DFT results

DFT-r2SCAN predicts that the (021) surface of La2MnO2Se2 [Cmc21] has a surface energy σ of 0.77 J/m^2.
DFT-r2SCAN gives MgIr2Be2 intermetallic [P4/mbm] a bulk modulus K of 193 GPa.
r2SCAN+rVV10 gives Cu2Al2Te3Se [C2] a crystallographic density D_x of 5.22 g cm⁻³, a decomposition energy ΔE_d (compound minus competing phases) of 13 meV per atom and an atomization energy per atom of 3.70 eV per atom.
DFT-HSE06 gives Cu2ZnSiTe2Se2 [C2] a cell volume per atom of 24.1 Å³/atom.
r2SCAN+U gives lithium iron tungsten oxide (Li11FeW7O28) [Cm] a crystallographic density D_x of 5.33 g cm⁻³ and a decomposition energy ΔE_d (compound minus competing phases) of 25 meV per atom.
r2SCAN+U predicts that Li4Fe(P3O9)2·4H2O [P-1] has a shear elastic modulus of 19 GPa and a Young's modulus E of 48 GPa.
RPBE against the same mixture relaxed again predicts that hafnium titanium oxide (HfTiO4) [P21212] (compare: mixture) has a ΔE_RPBE vs. competing-phase mixture of 47 meV per atom.
r2SCAN+rVV10 gives Pb6S5 [C2/m] a bulk modulus K of 48 GPa.
Boltzmann equation in r2SCAN gives ZrGeO4 [I41/a] a wave-like tunneling fraction of the lattice thermal conductivity at 300 K from the Boltzmann transport equation with r2SCAN of 2.93 %, a ratio of maximum to minimum directional lattice thermal conductivity at 300 K from the Boltzmann transport equation with the r2SCAN functional of 1.59, a lattice thermal conductivity along the least conductive direction at 300 K (BTE, r2SCAN) of 9.52 W/(m K), a mean relative spectral width of the phonon modes at 300 K from Boltzmann transport theory at the r²SCAN level of 1.10 % and an orientationally averaged κ_lat at 300 K from r2SCAN of 13.27 W/(m K).
strained cells' stresses (r2SCAN) gives Zn4SeS3 [I-42m] (temperature: 900, bands: hse06, carriers: electrons, doping: 19) an input longitudinal modulus for the AMSET calculation of 121 GPa.
r2SCAN+rVV10 predicts that GeF2 [P212121] has a magnetic moment per atom of 0.00 μB/atom.
DFT-r2SCAN predicts that Nd2O2(CO3) [Cmcm] has a bulk modulus K of 128 GPa.